## H-doped Σ3 (111)[1-10] symmetric tilt grain boundary in bcc Mo, lowest-energy interstitial site, one solute atom per 0.69 nm²
r²SCAN results
remark: this method missed its lab check
energy of the segregated solute minus that of the solute on an interstitial site in bulk Mo: -0.94 eV